First-principles data

| formula | method | remark | Schottky barrier to the conduction band [eV] | Schottky barrier to the valence band [eV] | lab value |
|---|---|---|---|---|---|
| TaPt3 on GaN(000-1) | r2SCAN with HSE06 band edges | this method failed its lab check | 1.03 | 2.12 | - |
| VB2(10-12)/ScTaO4(11-1) | r2SCAN+rVV10 with HSE06 band edges | this method failed a lab check: a barrier's change between two metals on one substrate | 1.57 | 4.22 | - |
| Ag in contact with CdS(000-1) | r2SCAN with HSE06 band edges | this method failed a lab check: a barrier's change between two contacts on one III–V crystal; this method failed a lab check: a barrier's change between two nitrides or other such compounds on Si or Ge | 0.26 | 1.91 | Ag on CdS: Schottky barrier for electrons = 0.56 eV (300 K, n-type; average where reported values spread) |
| Ni3Sn4 on SiGe(110) | r2SCAN with HSE06 band edges | this method failed its lab check | 0.70 | 0.34 | - |